DFT results

tetragonal Ti₂Rh (I4/mmm), +0.5% isotropic strain within the (100) plane
functional: r2SCAN+D3(BJ)-ATM
mean density of states in a window of roughly ±0.2 eV centred on EF: 0.431 states/eV per atom
average vF: 4.349 10⁵ m/s
energy relative to the unstrained structure: 0.778 meV/atom
average in-plane normal stress (+ tensile, − compressive): 1.629 GPa

orthorhombic ZrTa₃Zn₂ (Fmm2)
functional: PBEsol
mean density of states in a window of roughly ±0.2 eV centred on EF: 0.813 states/eV per atom
shear modulus (VRH average): 71.85 GPa
Young's modulus E in the Hill approximation: 189.1 GPa
ħω_p (directional average): 3.620 eV
direction-averaged ρλ: 11.85 10⁻¹⁶ Ω m²
Voigt-Reuss-Hill Poisson ratio ν_VRH: 0.316

tetragonal TaSiAs (P4/nmm)
functional: r2SCAN
mean density of states in a window of roughly ±0.2 eV centred on EF: 0.235 states/eV per atom
ħω_p (directional average): 2.735 eV
in-plane Drude plasma frequency: 2.547 eV
c-axis Drude plasma frequency: 3.077 eV
direction-averaged ρλ: 32.17 10⁻¹⁶ Ω m²
basal-plane ρλ: 34.55 10⁻¹⁶ Ω m²

orthorhombic HfMoGa (Imma)
functional: PBEsol
mean density of states in a window of roughly ±0.2 eV centred on EF: 0.688 states/eV per atom
shear modulus (VRH average): 85.39 GPa
Young's modulus E in the Hill approximation: 220.0 GPa
ħω_p (directional average): 4.418 eV
direction-averaged ρλ: 11.54 10⁻¹⁶ Ω m²
Voigt-Reuss-Hill Poisson ratio ν_VRH: 0.288